Ca-Ir-Ga compound Ca₂IrGa₇ [P4̄m2], 193Ir Mössbauer spectrum; r²SCAN; Ir IS vs. Ir metal -0.17 mm/s
RbHgF4 [C2/c]; r²SCAN; effective electron mass in the b direction 20 m0
Ca-La-Ru-Sn compound CaLaRu₂Sn₂ [P4mm]; r²SCAN; reflectance at a wavelength of 450 nm 44 %; reflectance at a wavelength of 550 nm 45 %; reflectance at a wavelength of 633 nm 49 %; reflectance at a wavelength of 650 nm 50 %
AgPuTe2 [P-421m]; r2SCAN+rVV10 shifted to the HSE06 gap; long-wavelength refractive index 3.10; ε_inf 9.63; optical constant n at 589 nm 3.16; double refraction at long wavelengths 0.047; optical birefringence at 589 nm 0.419; direct absorption onset at α = 1 μm⁻¹ 1.50 eV
manganese iron fluoride MnFe₂F₈ [I4̄2m]; r2SCAN+U; distance between the nearest iron and fluorine atoms 1.88 Å; distance between the nearest manganese and fluorine atoms 2.05 Å
strontium nickel gallium germanide SrNiGaGe₂ [I4̄m2]; r²SCAN; Drude plasma frequency 3.97 eV; RMS Fermi velocity 6.09 ×10⁵ m/s; product of resistivity and mean free path 19.9 ×10⁻¹⁶ Ω m²; minimum plasma frequency 2.92 eV; ħω_p (max) 4.39 eV; ρ_0λ along the best axis 16.9 ×10⁻¹⁶ Ω m²
MgRh6Zn [C2/m]; r²SCAN; electronic DOS at the Fermi energy 0.65 per eV per atom
Ni-Ga compound NiGa₃ [Pnma]; r²SCAN; Drude plasma frequency 5.64 eV; RMS Fermi velocity 8.08 ×10⁵ m/s; product of resistivity and mean free path 13.4 ×10⁻¹⁶ Ω m²; minimum plasma frequency 5.46 eV; ħω_p (max) 5.88 eV; ρ_0λ along the best axis 12.6 ×10⁻¹⁶ Ω m²
SmOBr (samarium oxide bromide) [P4/nmm]; r2SCAN+rVV10 shifted to the HSE06 gap; n(E ⊥ c) at 589 nm 2.10; index of refraction for c-polarized light (589 nm) 2.02
yttrium chromium fluoride YCrF₇ [P2₁/c]; r2SCAN+U shifted to the HSE06 gap; direct absorption onset at α = 1 μm⁻¹ 3.10 eV; computed energy difference ΔE (absorption onset minus band gap) 0.03 eV; direct absorption onset at α = 10 μm⁻¹ 4.47 eV; absorption coefficient at 589 nm from direct transitions 0.00 per μm; ideal solar conversion efficiency of a 0.5 micron thick PV cell without phonon-assisted absorption 2.2 %
Ni6RhZn [P4/mmm]; r²SCAN; average Bader volume per Ni atom 10.9 Å3; average Bader volume per Rh atom 14.3 Å3; average Bader volume per Zn atom 10.6 Å3
Mg-Rh-Ga compound Mg₃RhGa [Pmmn]; r²SCAN; Drude plasma frequency 5.50 eV; RMS Fermi velocity 6.62 ×10⁵ m/s; product of resistivity and mean free path 11.6 ×10⁻¹⁶ Ω m²; minimum plasma frequency 5.09 eV; ħω_p (max) 6.04 eV; ρ_0λ along the best axis 10.1 ×10⁻¹⁶ Ω m²